DFT results

DFT-r2SCAN predicts that scandium aluminate (space group R-3c, rhombohedral) has a harmonic mean of the directional hole effective masses of 0.935 m_e.
DFT-PBEsol gives VZrS4 (space group I-4) a formation energy of -0.85 eV per atom.
DFT-HSE06 predicts that Zr2SiC (space group P63/mmc, hexagonal) has a volume per atom of 16.0 Å³ per atom.
r²SCAN+rVV10 gives Ti6CO2 (space group P-31m, trigonal) a density of states within about 0.2 eV of the Fermi energy of 0.742 states/eV per atom.
DFT-HSE06 gives MgHg3Te4 (space group Amm2, orthorhombic) a computed smallest valence-to-conduction band gap at the same k-point of 0.503 eV.
DFT-HSE06 predicts that Cs3FeO4 (space group I4/mmm, tetragonal) (remark: doubtful: it includes the strain energy of another functional's geometry) has a formation energy of -1.17 eV per atom.
r²SCAN+D3(BJ) predicts that C6H10S2 (space group P21/c) (-0.75% biaxial strain in the (001) plane) (remark: doubtful) has a me* of 0.80 m_e.
DFT-PBEsol predicts that CuAu5In2 (space group Pmm2, orthorhombic) (-2% equibiaxial strain in (010)) has a volume per atom of 17.2 Å³ per atom.